Calculated properties

hybrid DFT (HSE06) predicts that AuSb2O6 (P42/mnm) has a calculated band gap of 0.07 eV.
DFT (r2SCAN) predicts that monoclinic Na4Pd3IrO8 (C2/m) has a ΔE_f of -1.12 eV atom⁻¹.
r2SCAN+U gives La2NiPdO6 (C2/m) (remark: elastically unstable) a D_calc of 7.32 g/cm^3.
DFT (r2SCAN) predicts that Cs3BiSb2O6 (P-3m1) has a Sb–O nearest-neighbor distance of 1.95 Å, a Bi–O nearest-neighbor distance of 2.38 Å and a Cs–O nearest-neighbor distance of 3.17 Å.
r2SCAN+U shifted to the HSE06 gap gives monoclinic SrCrF5 (C2/c) a refractive index n (λ → ∞) of 1.46, an optical dielectric constant of 2.12, an index of refraction at 589 nm of 1.46, an optical birefringence (λ → ∞) of 0.034, a Δn(589 nm) of 0.036 and a V_d of 74.
DFT (r2SCAN) gives orthorhombic MgCdSnO4 (Imma) a single-crystal elastic constant C11 of 197 GPa, a single-crystal elastic constant C12 of 78.3 GPa, a single-crystal elastic constant C13 of 121 GPa, a single-crystal elastic constant C22 of 275 GPa, a single-crystal elastic constant C23 of 120 GPa and a single-crystal elastic constant C33 of 178 GPa.
r2SCAN+rVV10 shifted to the HSE06 gap gives RbLiBr2 (Cmcm) an index of refraction for a-polarized light (589 nm) of 1.68, a refractive index along the b axis at 589 nm of 1.69 and a refractive index for 589 nm light polarised parallel to the c-axis of 1.68.
DFT (r2SCAN) predicts that tetragonal Sc4AuGa3 (P4/mmm) has a N(E_F) including spin-orbit coupling of 0.52 per eV per atom.